{"formula": "orthorhombic ordered Mg0.5Zn0.5S", "sg": "Pca21, No. 29", "xc": "r²SCANh", "E_f [eV atom⁻¹]": -1.34}
{"formula": "HfCu2", "sg": "I4/mmm", "case": "no spin", "xc": "DFT (r2SCAN)", "bulk modulus B0 [GPa]": 148}
{"formula": "BaTi5GaN2", "sg": "P-1", "xc": "DFT (r2SCAN)", "remark": "the magnetic order is undecided", "largest local moment [μ_B]": 0.51, "saturation magnetization [T]": 0.00, "abs(P(EF)) [%]": 0.00, "energetic preference for ferromagnetism over the lowest-lying alternative ordering [meV per magnetic atom]": -2}
{"formula": "hexagonal Ba2CeTi3H3O6", "sg": "P63/mmc, No. 194", "xc": "DFT (r2SCAN)", "largest local moment [μ_B]": 1.14, "saturation magnetization [T]": 0.00, "abs(P(EF)) [%]": 0.00, "energetic preference for ferromagnetism over the lowest-lying alternative ordering [meV per magnetic atom]": -4}
{"formula": "AlVO4-type AlPO4", "sg": "P-1", "xc": "DFT (r2SCAN)", "shear modulus [GPa]": 83, "modulus of elasticity [GPa]": 210, "experiment": "AlPO4 (berlinite, P3121): shear modulus = 33 GPa (single crystal, 298 K, isotropic average)"}
{"formula": "orthorhombic TlAuO2", "sg": "Cmcm, No. 63", "xc": "hybrid DFT (HSE06)", "calculated band-gap energy [eV]": 2.13}
{"formula": "cubic Co18Ni8Sn", "sg": "Im-3m, No. 229", "case": "double counting: fixed, bands: pbesol, kelvin: 600", "xc": "PBEsol+DMFT at 600 K with a fixed double counting", "percentage of magnetic-ion-derived states at the poorer edge of the DMFT gap Eg, reported as 0 if Eg is zero or set by a wide band [%]": 0.00, "average long-lived magnetic moment of the Co atoms from DMFT [μ_B]": 1.27}
{"formula": "CdAlSbSe", "sg": "Cc", "xc": "hybrid DFT (HSE06)", "calculated band-gap energy [eV]": 1.52}
{"formula": "tetragonal TaNb4Fe4P4", "sg": "I4/m, No. 87", "xc": "DFT (r2SCAN)", "largest local moment [μ_B]": 2.34, "saturation magnetization [T]": 0.00, "abs(P(EF)) [%]": 0.00, "energetic preference for ferromagnetism over the lowest-lying alternative ordering [meV per magnetic atom]": -32}
{"formula": "triclinic NiPdF4", "sg": "P-1, No. 2", "xc": "r²SCAN+U", "largest local moment [μ_B]": 1.72, "saturation magnetization [T]": 0.00, "energetic preference for ferromagnetism over the lowest-lying alternative ordering [meV per magnetic atom]": -6}
{"formula": "monoclinic KFeCrV2O8(OH)", "sg": "P21/m, No. 11", "xc": "DFT (r2SCAN)", "ρ_calc [g/cm³]": 3.43, "energy above the convex hull of competing phases [meV atom⁻¹]": 25, "cohesive energy of the solid [eV atom⁻¹]": 5.30}
{"formula": "tetragonal Mg3V5O8", "sg": "P42/mmc, No. 131", "xc": "r²SCAN+U", "largest local moment [μ_B]": 2.20, "saturation magnetization [T]": 0.00, "energetic preference for ferromagnetism over the lowest-lying alternative ordering [meV per magnetic atom]": -245}
{"formula": "tetragonal ScCoPd2", "sg": "P4/mmm, No. 123", "xc": "DFT-PBEsol", "largest local moment [μ_B]": 1.53, "saturation magnetization [T]": 0.31, "abs(P(EF)) [%]": 81, "energetic preference for ferromagnetism over the lowest-lying alternative ordering [meV per magnetic atom]": 62}
{"formula": "monoclinic VSbF8", "sg": "C2, No. 5", "xc": "r²SCAN+rVV10", "calculated band-gap energy [eV]": 1.55}
{"formula": "rhombohedral Zr9C8Sb2", "sg": "R-3m, No. 166", "xc": "DFT (r2SCAN)", "ρ_calc [g/cm³]": 6.55, "energy above the convex hull of competing phases [meV atom⁻¹]": 14, "cohesive energy of the solid [eV atom⁻¹]": 7.10, "density of states at the Fermi level [per eV per atom]": 0.21}
{"formula": "Nb2MoO6", "sg": "P2/c", "xc": "DFT (r2SCAN)", "calculated smallest direct gap [eV]": 0.39}